Simulation summary

According to GGA-PBE, the (100) face of barium silicide BaSi in Cmcm (film thickness 5.0 Å) has a specific surface energy of 0.65 J m-2.
At the PET-OMAD-S (machine-learned potential) level, the (11-20) surface of Hg2SeTe in P3m1 (6.6 Å film) shows a specific surface energy of 0.14 J m-2.
At the r²SCAN level, ordered Ta0.5Nb0.5Se4 (100) in P422 (film thickness 11.8 Å) (remark: doubtful: it includes the strain energy of another functional's geometry) shows a specific surface energy of 0.11 J m-2.
At the PW91 level, ordered Mg0.25Cd0.5Zn0.25S (11-20) in P3m1 (film thickness 6.0 Å) (remark: doubtful: it includes the strain energy of another functional's geometry) shows a specific surface energy of 0.43 J m-2.
According to GGA-PBEsol, the (110) face of IrCu intermetallic in P4/mmm (film thickness 7.5 Å) has a specific surface energy of 2.46 J m-2.
At the GGA-PBE level, CdMnSSe (11-20) in R3m (film thickness 7.6 Å) (remark: not the ground state; doubtful: it includes the strain energy of another functional's geometry) shows a specific surface energy of 0.43 J m-2.
At the GGA-PBE level, the (11-20) face of IrAl3 intermetallic in P63/mmc (film thickness 8.6 Å) shows a specific surface energy of 1.23 J m-2.
According to MS2, wurtzite AlN (10-10) (film thickness 8.1 Å) (remark: doubtful: it includes the strain energy of another functional's geometry) has a specific surface energy of 2.28 J m-2.